Computed values

r²SCAN+rVV10 gives the added Zr atom (originally bonded to 6 F) carrying 2 H (the surface has 2 F fewer) on β-ZrF4(100) plus one ZrF4 formula unit (1.54 nm² supercell) a Bader partial charge on the zirconium atom of 2.68 e, a combined Bader charge of the ligands of -0.95 e, an outward relaxation of the Zr atom of -0.90 Å, a shortest surface bond of the Zr atom of 2.11 Å and a number of remaining Zr–surface bonds of 5.

r²SCAN+rVV10 gives a top Zr atom (originally bonded to 6 F) carrying 1 DME (DME = 1,2-dimethoxyethane) on beta-ZrF4 (100) (1.54 nm² supercell) a Bader partial charge on the zirconium atom of 2.88 e, a combined Bader charge of the ligands of 0.17 e, an outward relaxation of the Zr atom of 0.13 Å, a shortest surface bond of the Zr atom of 2.06 Å and a number of remaining Zr–surface bonds of 5.